HSE predicts that C15H18O3 [C2, No. 5] has a computed E_gap of 3.06 eV.